As_Te in HfSe₃TaTe (space group P3m1, no. 156) (site fraction 1/4) was studied in vdW-DF3-opt2, where its D(E) averaged from about 0.4 eV below to about 0.4 eV above E_F equals 0.359 states/eV per atom.
Within vdW-DF2, BaCu₂Sr₃ (space group C2/m, no. 12) is found to have a D(E) averaged from about 0.4 eV below to about 0.4 eV above E_F of 0.904 states/eV per atom.
Mo_Te in InSiTe₃ (space group P-31m, no. 162) (site fraction 1/18) was studied in r2SCAN+rVV10, where its unit-cell edge length c equals 7.220 Å, its average distance from the dopant site to its nearest neighbor equals 2.639 Å and its ΔV/V (per-atom volumes) equals -1.142 %.
A (010) slab of Ga₂Nb₃Ti (~13 Å thick, indexed on the ordered crystal's axes, outermost Ga replaced by Al) was studied in HSE, where its theoretical energy band gap equals 0.0 eV.